Computed values

With PBEsol, we obtain for a 4-atom Sn cluster on bare Si(100), with buckled dimers (p(2×2)) (lowest form found, unreacted with the surface) (remark: the same calculation in r2SCAN+rVV10 missed its lab check; the program warned about an electronic state; the flat form isn't level) an average energy per atom needed to remove all atoms of the cluster from the surface to vacuum as free atoms of 3.81 eV. Calculations on a 3-atom Sn cluster on α-cristobalite SiO2(101) at 4.9 F nm⁻² (lowest-energy isomer identified, without surface reaction) with rev-vdW-DF2 (remark: the same calculation in r2SCAN+rVV10 missed its lab check; the program warned about an electronic state) yield an average energy per atom needed to remove all atoms of the cluster from the surface to vacuum as free atoms of 1.99 eV. Calculations on 2-atom W cluster on a free-standing MoS2 monolayer with 1/16 of the top-layer S atoms removed (lowest-energy isomer identified, without surface reaction) with HSE06+D3(BJ)//r2SCAN+rVV10 (remark: the same calculation in r2SCAN+rVV10 missed its lab check; rests on an intact structure that is metastable against reacting with the surface; the program warned about an electronic state; the flat form isn't level) yield an average energy per atom needed to remove all atoms of the cluster from the surface to vacuum as free atoms of 5.07 eV.